At the GGA-PBEsol level, Mn (Fm-3m) (remark: doubtful) shows a density of states N(E) averaged over approximately EF ± 0.2 eV of 1.499 states/eV per atom and a Fermi-surface average of vF of 3.972 10⁵ m/s.
At the GGA-PBEsol level, a rhombohedral Li5NCl2(11-20) slab (R-3m) (d_slab = 3.6 Å) shows a valence band maximum below the vacuum level of 3.0 eV.
At the GGA-PBEsol level, monoclinic RuCo6 (C2/m) shows a β angle of the conventional unit cell of 97.90 deg.
According to GGA-PBEsol, a rhombohedral InCu3O2(0001) slab (R-3m) (d_slab = 13.1 Å) (remark: doubtful: it includes the strain energy of another functional's geometry) has a specific surface energy of 0.1 J/m^2.
At the HSE06@PBE level, In_Al^{0} (site 2 of 3) in trigonal InGa2Al3N6 (P3m1) (36 atoms per supercell) shows a calculated widest gap in the density of states around EF of 2.138 eV and a calculated E_LUMO − E_HOMO of 2.138 eV.
At the HSE06@PBE level, a sheet of Ga2SeS (P3m1) (2 layers) shows a valence band maximum below the vacuum level of 6.0 eV.
According to r²SCAN+D3(BJ), a sheet of InGaSe2 (P-3m1) (3 layers) has an average nearest-neighbor distance of 2.555 Å, a height difference Δz between the highest and lowest atoms of 21.71 Å and an average interlayer spacing of 8.319 Å.
At the GGA-PBEsol level, Sn_Bi in a sheet of BiSbTe3 (sublattice concentration 1/4) (remark: doubtful: the moment doesn't fit the electron count, so bands are partly filled on this k-mesh) shows a total spin moment ms of the cell of 0.764 μB and a largest local magnetic moment (spin contribution) of 0.099 μB.
According to GGA-PBEsol, a rhombohedral ordered InP0.5Sb0.5(11-20) slab (R3m) (d_slab = 8.8 Å) has an average nearest-neighbor distance of 2.603 Å, a film thickness (nucleus to nucleus) of 7.691 Å and a shortest nearest-neighbor distance of 2.525 Å.
According to PET-OMat-S (machine-learned potential), an orthorhombic Ru5Ni(100) slab (Pmn21) (d_slab = 6.8 Å) has a specific surface energy of 3.0 J/m^2.
At the PET-OMat-S (machine-learned potential) level, a trigonal CdSiCTe(11-20) slab (P3m1) (d_slab = 7.7 Å) shows a specific surface energy of 0.3 J/m^2.
At the GGA-PBE level, P_In^{0} in cubic ordered Al0.25In0.75P (P-43m) (32-site supercell, all Δμ = 0 relative to the elemental phases) shows an E_f of 2.3 eV.
At the GGA-PBEsol level, rhombohedral ordered AlP0.6As0.4 (R3m) shows an electron band mass of 0.32 m0.
At the MACE-MPA-0 (machine-learned potential) level, Va_Ga^{0} (site 1 of 2) in rhombohedral ScGa2AlO6 (R3) (40-site supercell, all Δμ = 0 relative to the elemental phases) shows an E_f of 8.4 eV.
At the PBE+D3(BJ) level, SnPt2Se6 (R-3) shows a density of 8.405 g/cm3, an average nearest-neighbor distance of 2.550 Å, an a-axis lattice constant of 6.588 Å, a c-axis length of 15.50 Å, an average bond length from Pt to its 6 closest atoms of 2.534 Å and an average bond length from Sn to its 6 closest atoms of 2.722 Å.
According to GGA-PBEsol, Nb2Mo3W (P3m1) (remark: doubtful: it includes the strain energy of another functional's geometry) has a ΔE_mix vs. P-3m1 NbMo2 and P-3m1 NbW2 of -0.307 meV/atom.
According to HSE06@PBE, an orthorhombic Ga2AlSb3(100) slab (Imm2) (d_slab = 8.7 Å) has a calculated lowest direct band-gap energy E_dir of 1.343 eV.
According to GGA-PBEsol, the (110) surface of AgAlTe2 (I-42d) (8.8 Å film) (remark: doubtful: it includes the strain energy of another functional's geometry) has a specific surface energy of 0.3 J/m^2.
At the GGA-PBEsol level, a chalcopyrite AGS(110) slab (I-42d) (d_slab = 8.2 Å) shows a valence band maximum below the vacuum level of 6.0 eV.
According to GGA-PBEsol, an orthorhombic Ti4VN5(001) slab (Immm) (d_slab = 22.2 Å) has a density of states N(E) averaged over approximately EF ± 0.2 eV of 0.485 states/eV per atom.
According to GGA-PBEsol, a chalcopyrite cadmium silicon diarsenide(110) slab (d_slab = 4.2 Å) has an electron affinity of 4.4 eV. Experimentally, CdSiAs2 (chalcopyrite, I-42d) has an electron affinity of 3.85 eV.
According to GGA-PBEsol, cubic LaZn3O4 (P-43m) has a heat of formation of -1.7 eV atom⁻¹.
According to HSE06, ScAlN2 (P3m1) has a calculated electronic band gap of 4.6 eV.
At the PBE+D3(BJ) level, an isolated sheet of rhombohedral GaAlO3 (R3m) (1-layer) (remark: doubtful) shows an electron affinity of 6.9 eV.